Compound & Symmetry & Functional & Net magnetic moment [μB/atom] \\
\hline
Ag4ICl5 & C2/m & r²SCAN+D4 & 0.00 \\